At the r2SCAN level, YSc4InN6 (Pmmm) shows an E$_{f}$ of -1.73 eV atom⁻¹.